First-principles data

Al5Ga2As2Sb5 (space group #160), uniaxial [0001] strain of +2.4%, laterally clamped
functional: HSE06
remark: without LO-TO splitting
top zone-centre optical mode: 352 cm⁻¹

In5GaP2Bi4 (space group #5)
functional: PBEsol
remark: without LO-TO splitting
top zone-centre optical mode: 294 cm⁻¹